Simulation summary

| crystal | space group | system | theory | remark | ΔH_f [eV/atom] | experimental value |
|---|---|---|---|---|---|---|
| clinocervantite (antimony tetroxide) | - | - | rSCAN | doubtful: it includes the strain energy of another functional's geometry | -1.6 | Sb2O4 (phase not stated): formation enthalpy -213 kcal/mol, or -1.539 eV/atom (298 K) |
| InAg₄Y | F4̄3m | - | PET-OMat-S (machine-learned potential) | - | -0.3 | - |
| ordered Si₀.₅Ge₀.₅ | P6̄m2 | - | SCAN | - | 0.0 | - |
| ordered BiBr₁.₅I₁.₅ | Cm | - | PBE+D3(BJ) | - | -0.9 | - |
| HgPSe₃ | C2/c | - | r²SCAN+D3(BJ) | - | -0.2 | - |
| KNaY4Cu2S8 | Amm2 | - | DFT (PBEsol) | - | -1.7 | - |
| Al₂In | P3̄m1 | - | DFT (PBE) | - | 0.2 | - |
| LaAsI6 | R3 | - | rev-vdW-DF2 | doubtful: it includes the strain energy of another functional's geometry | -1.1 | - |
| R-phase bismuth ferrite | - | - | DFT-LDA | not the ground state; doubtful: it includes the strain energy of another functional's geometry | -1.4 | - |
| Cs₂SnI₆ (cesium tin(IV) iodide) | Fm3̄m | - | MACE-MPA-0 (machine-learned potential) | - | -1.1 | - |
| ordered Cd₀.₅Zn₀.₅Se₀.₅Te₀.₅ | P3m1 | - | DFT (PBE) | doubtful: it includes the strain energy of another functional's geometry | -0.5 | - |
| ordered K₂Sn₀.₅Si₀.₅O₃ | P2₁/m | - | DFT (PBEsol) | - | -2.0 | - |
| delta-dinickel silicide | - | - | DFT (PBE) | - | -0.6 | formation enthalpy -139 kJ/mol |
| Al₂CuNi | P4/mmm | - | DFT-LDA | - | -0.5 | - |
| Al3BSb4 | P-43m | - | DFT (PBEsol) | - | 0.1 | - |
| TlGaSSe | P3m1 | sheet, 1 layer | PBEsol+D3 | doubtful: it includes the strain energy of another functional's geometry | -0.3 | - |
| Fe₂KS₃ | Cmcm | - | r2SCAN meta-GGA | doubtful | -0.6 | - |
| BaSr4 | R-3m | - | rev-vdW-DF2 | - | 0.0 | - |
| BiLaOSe₂ | P4/nmm | - | MACE-MPA-0+D3(BJ) (machine-learned potential) | - | -1.9 | - |
| ScZr₃Hf₄Si₄Ge₄ | Cm | - | SevenNet-l3i5 (machine-learned potential) | - | -0.8 | - |
| Cu2Sb-type MnAlGe | P4/nmm | - | DFT (PBEsol) | - | -0.2 | - |
| WTa | Cmme | - | PET-OMAD-S (machine-learned potential) | - | 0.0 | - |
| ordered Ge₀.₅Sn₀.₅O₂ | Cmmm | - | r2SCAN meta-GGA | - | -1.8 | - |
| ordered In₀.₅Ga₀.₅Sb | Cm | - | PET-OMat-S (machine-learned potential) | - | -0.1 | - |
| WVSi₄ | Cmmm | - | r2SCAN meta-GGA | - | -0.4 | - |
| WVO4 | P21 | - | SCAN | doubtful: it includes the strain energy of another functional's geometry | -2.4 | - |
| zinc blende magnesium selenide | - | - | rSCAN | - | -1.5 | MgSe (phase not stated): formation enthalpy -65.2 kcal/mol, or -1.41 eV/atom (298 K) |
| AlGa₂As₃ | Imm2 | - | DFT (PBEsol) | - | -0.3 | - |
| Nb₂SiN | Amm2 | - | DFT (PBE) | - | -0.5 | - |
| NiCu2 | Fm-3m | - | vdW-DF-cx | doubtful: it includes the strain energy of another functional's geometry | 0.5 | - |
| Ga₂AlN₃ | Cmc2₁ | - | PBE+D3 | doubtful: it includes the strain energy of another functional's geometry | -0.8 | - |
| WNbTaSe₅S | Cm | - | DFT-LDA | doubtful: it includes the strain energy of another functional's geometry | -0.8 | - |